Simulation summary

formula	method	remark	forward barrier Ea,fwd, referenced to the adsorbed reactant [eV]
decomposition of adsorbed SiH2N(CH3)2 to adsorbed SiHN(CH3)2 and adsorbed H on silicon-terminated TiSi(210) (indexed with b < c < a)	r2SCAN+rVV10//rev-vdW-DF2	the same calculation in rev-vdW-DF2 missed its lab check	0.34